Simulation summary

When bond scission in a free Au(OH) molecule yielding Au and OH is calculated with CCSD(T)//ωB97X-D3(BJ) (remark: not checked against measurements), the BDE(0 K) is 2.37 eV. When inward migration of oxygen at the Al/Co-terminated (110) surface of CoAl (1.5 O/nm², most stable site at depth ≤ 2.15 Å → most stable site at 2.15–4.3 Å depth) is calculated with BEEF-vdW on rescaled rev-vdW-DF2 geometries (remark: not checked against measurements), the effective barrier for the overall process, ZPE not included is 0.76 eV. We ran ωB97M-V//ωB97X-D3(BJ) on gaseous Ru(dmae) (name: (2-dimethylaminoethoxo)ruthenium) and found that its ruthenium 5s content of the orbital containing the added electron in the relaxed negative ion is 71 %, its fraction of the excess-electron orbital not spanned by the occupied free-atom shells at the anion equilibrium geometry is 19 % and its √⟨r²⟩ of the excess-electron orbital at the anion's equilibrium structure is 2.5 Å. We ran rev-vdW-DF2 on Mo((CH3)3CN)2(CH3NCH2)(N(CH3)2) adsorbed on Mo(110) precovered with 4.6 CN per nm² (1.75 nm² cell) (remark: the layer rearranges into a higher form than its reference, and a lower one may exist) and found that its Bader charge on the adsorbate (net) is -1.22 e, its adsorbate-induced work function change is -0.92 eV and its highest adsorbate normal-mode frequency (harmonic approximation) is 3087 cm^-1. When H interstitial in amorphous In-Ga-O (In:Ga = 2:1) (averaged over sites, Fermi level at EC, chemical potential from ½H2) is calculated with r²SCAN (remark: a learned potential made the glass; not checked against measurements), the E_form, charge state +1 is -1.08 eV and the defect formation energy for q = -1, with only the hydride counted at q = -1 is 1.50 eV. When BaTiO3 perovskite ((111) thin film commensurately strained to SrRuO3, film space group R3m) is calculated with DD-PBE0 on r2SCAN+rVV10 geometries (remark: not checked against measurements), the calculated Eg is 3.59 eV. When the gas-phase dissociative ionization e⁻ + Ru(CO)4(PMe3) → Ru(CO)4⁺ + PMe3 + 2 e⁻ is calculated with r2SCAN-D4//ωB97X-D3(BJ) (remark: not checked against measurements), the thermochemical threshold at 0 K is 9.73 eV. When a Zn atom (bonded to 4 O; 3.84 Å from the defect) at an O vacancy (charge +2; the missing O was bonded to 2 In and 1 Zn; nearest metals Zn at 2.0 Å, In at 2.5 Å, In at 2.6 Å, Zn at 2.8 Å and Zn at 3.0 Å) in amorphous InGaZnO4 quenched at 270 K/ps is calculated with LAK on r2SCAN geometries (remark: such values missed their lab check; a learned potential made the glass; includes a lasting rearrangement of the glass), the ⁶⁷Zn quadrupolar coupling constant C_Q is -27.7 MHz.